Computed values

We ran DFT-PBE on tetragonal Cs2TlIn2 (I4/mmm, no. 139) and found that its magnetization M is 0.00 Bohr magnetons per atom. When orthorhombic AgMgRhBr6 (Fdd2, no. 43) is calculated with r²SCAN+rVV10, the formation energy per atom is -0.87 eV/atom. We ran DFT (r2SCAN) on orthorhombic dicobalt silicide (Pnma, no. 62) and found that its abs(P(EF)) is 29 %. We ran DFT (r2SCAN) on orthorhombic HSi3O5F (Ama2, no. 40) and found that its magnetization M is 0.00 Bohr magnetons per atom.